Calculated properties

We ran r²SCAN on PbSbO(PO4) (space group P-1) and found that its zz component of the Pb electric-field-gradient tensor in its principal axis system is -13.4 ×10²¹ V/m², its ηQ(Pb) is 0.88, its zz component of the Sb electric-field-gradient tensor in its principal axis system is -44.3 ×10²¹ V/m², its ηQ(Sb) is 0.27, its Sb quadrupolar coupling constant CQ (absolute value) is 582 MHz and its highest nuclear quadrupole resonance frequency of antimony is 172 MHz.
When LiSrSmS3 (space group C2/m) is calculated with r²SCAN, the Sm 5d orbital occupancy per atom is 1.9, the S 3p orbital occupancy per atom is 5.1 and the occupied S 3p band center relative to the valence band maximum is -1.61 eV.